MgCd2Te3 (Cmc2_1, No. 36)
functional: DFT-PBEsol
volume: 34 Å³/atom

PtPdNi2Si2 (P4mm, No. 99)
functional: DFT-r2SCAN
volume: 13 Å³/atom

Zr4PtIn3 (P4/mmm, No. 123)
functional: DFT-r2SCAN
volume: 21 Å³/atom

IrPdCoNiSi2 (Pmm2, No. 25)
functional: vdW-DF-cx
volume: 12 Å³/atom

Co2RhNi2Al5 (Amm2)
functional: MACE-MPA-0 (machine-learned potential)
volume: 12 Å³/atom

Co2Pt2Cu (Imm2, No. 44)
functional: EAM (force field)
volume: 13 Å³/atom

Ag3Zn3Ga2 (C2/m, No. 12)
functional: PET-OMAD-S (machine-learned potential)
remark: doubtful: it relaxed to a cell whose proportions differ from the given one's by over 8%
volume: 16 Å³/atom

Li3CoO (R-3m, No. 166)
functional: DFT-r2SCAN
volume: 12 Å³/atom

AgAuIn2Te8 (P-1)
functional: MACE-MPA-0 (machine-learned potential)
volume: 31 Å³/atom

Ca3MgF8 (Immm)
functional: PET-OMat-S+D3(BJ) (machine-learned potential)
volume: 15 Å³/atom

Nb2W2Mo3 (C2/m, No. 12)
functional: DFT-r2SCAN
volume: 16 Å³/atom

Zr3CP (Cmcm, No. 63)
functional: DFT-r2SCAN
volume: 17 Å³/atom